With HSE06, we obtain for HfRhAu2 in P4/mmm an E_form of -0.52 eV atom⁻¹.
With r2SCAN+SOC, we obtain for La2InCu in Fm-3m, cubic an E_form of -0.33 eV atom⁻¹.
With PBEsol, we obtain for FrYS2 in P6_3/mmc, hexagonal an E_form of -1.86 eV atom⁻¹.
With MACE-MPA-0 (machine-learned potential), we obtain for Hf2Ti2O in P-3m1, trigonal an E_form of -0.98 eV atom⁻¹.
With PBEsol, we obtain for LiZnAs in P4/nmm an E_form of -0.44 eV atom⁻¹.
Calculations on Hf2TaCu in P4/mmm, tetragonal with HSE06 yield an E_form of 0.00 eV atom⁻¹.
Calculations on Zr6CO2 in P-31m, trigonal with HSE06 (remark: doubtful: it includes the strain energy of another functional's geometry) yield an E_form of -1.47 eV atom⁻¹.
With PBEsol, we obtain for ordered SiSe1.5S0.5 in C2, monoclinic an E_form of -0.47 eV atom⁻¹.
With HSE06, we obtain for Ag2AlGaSe2Te2 in C2, monoclinic an E_form of -0.55 eV atom⁻¹.
With PBEsol, we obtain for Li2RhO2F in P-3m1 an E_form of -1.83 eV atom⁻¹.
Calculations on Fr2MgZnI6 in P-3m1, trigonal with HSE06 yield an E_form of -1.30 eV atom⁻¹.
Calculations on ordered InSe0.5S0.5 in R3m, rhombohedral with PET-OMAD-S (machine-learned potential) yield an E_form of -0.43 eV atom⁻¹.
Calculations on MoPAs in C2/m with PET-MAD-S 1.6 (machine-learned potential) yield an E_form of -0.41 eV atom⁻¹.
With PET-OMAD-S (machine-learned potential), we obtain for In4NP2Bi in Pmm2, orthorhombic an E_form of 0.05 eV atom⁻¹.
Calculations on HfWS2Te2 in P3m1, trigonal with r2SCAN+rVV10 yield an E_form of -0.78 eV atom⁻¹.
With r²SCAN, we obtain for Tl3Ga3S3Te2Se in P31m, trigonal (remark: doubtful: it includes the strain energy of another functional's geometry) an E_form of -0.33 eV atom⁻¹.